When the band of the bend of GeH bonded to Ge and two Si (4 modes per cell) at the reacting site before the step BH3(g) + H* → BH2* + H2(g) (at a surface Ge atom next to Ge) on hydrogen-terminated Si(001) 2×1 surface (2.4 nm² cell) is calculated with DFT-PBEsol (remark: not checked against measurements; rough, from few k-points), the IR intensity per cell summed over both in-plane directions is 1300 km/mol.
We ran DFT-PBEsol on the band of the O-H stretch of hydrogen-bonded OH bonded to Si (the lower in wavenumber of 2 such; one mode per cell) at the reacting site before the step O-H* + O-SiH3* → (O)2SiH2* + H2 (earlier: SiH3(NiPr2) binds at O-H and loses NiPr2 as HNiPr2) on a-SiO2 with 4.1 surface OH sites per nm² (1.5 nm² cell) (remark: not checked against measurements; one small patch, and a learned potential made the glass) and found that its infrared intensity I_⊥ (per cell, field perpendicular to the surface plane) is 0.0 km/mol.